When Pt<sub>2</sub>RuLa<sub>7</sub> (Cmc2<sub>1</sub>) is calculated with GGA-PBEsol, the ΔH<sub>f</sub> is -0.56 eV per atom.
We ran HSE06 on SnCaO<sub>3</sub> (Imma) and found that its calculated bandgap energy is 3.97 eV. As measured, SnCaO3 (perovskite, Pnma) has an optical gap of 4.44 eV.
When Pt<sub>2</sub>BaSb<sub>2</sub> (C2/m) is calculated with r²SCAN, the solar absorptance of a flat surface is 45 %, the plasmonic quality factor −ε<sub>1</sub>/ε<sub>2</sub> at 633 nm is 0.20, the reflectance at 633 nm is 49 %, the luminous transmittance in daylight (10 nm film) is 40 %, the 633 nm reflectivity contrast between light polarizations is 5 points and the second-largest principal plasma energy ħω_p as a fraction of the largest is 1.
We ran r²SCAN on In<sub>2</sub>Tl<sub>2</sub>Te<sub>3</sub> (R-3m) (element: Te) and found that its average Te 3d5/2 screening shift is 0.45 eV.